We ran DFT (r2SCAN) on rhombohedral Ag3InSc4 in R-3m and found that its E_f is -0.3 eV/atom.

We ran hybrid DFT (HSE06) on orthorhombic PtSnTe in Pca2_1 and found that its calculated Eg (direct) is 0.37 eV and its calculated SOC-corrected band gap is 0.15 eV.